At the r2SCAN level, the neutral V_P defect (site 1 of 4) in InAl₃P₄ in R3m (32-atom cell, from the pure elements) (remark: doubtful) shows a formation energy of 2.70 eV. According to N12-SX, the (0001) face of rubidium hexachlorohafnate in R3̄ (11.6 Å film) has a calculated smallest direct gap of 5.687 eV. At the MACE-MPA-0+D3(BJ) (machine-learned potential) level, the Al_Ge defect in stannite-type copper cobalt germanium sulfide (1 in 4) (remark: not the ground state) shows a substitution energy of -1.61 eV. According to r2SCAN, the (010) face of InSb₂Se in P1̄ (7.0 Å film) has an electron affinity of 3.69 eV. According to WC, the (010) face of InAl₂P₃ in Cc (11.9 Å film) (remark: doubtful: it includes the strain energy of another functional's geometry) has a surface energy of 0.86 J/m². At the HSE06 level, the neutral V_Pd defect in BaCa₃Pd in Pm3̄m (40-atom cell) shows a density of states within about 0.4 eV of the Fermi level of 0.762 states/eV per atom. According to r2SCAN+rVV10, the Sb_Sn defect (site 2 of 2) in NbMoSn₂S₈ in Pmm2 (1 in 4) has a lattice constant a of 3.423 Å, a lattice constant b of 12.07 Å, a lattice constant c of 6.199 Å, a mean distance from the doped site to its 6 nearest neighbours of 2.658 Å and a change in volume per atom of 0.442 %. At the r2SCAN level, the (0001) face of CsMo₃S₃ in P6₃/m (8.8 Å film) (remark: doubtful: the gap is so narrow that the bands may be crossed or inverted) shows a calculated band gap of 0.14 eV.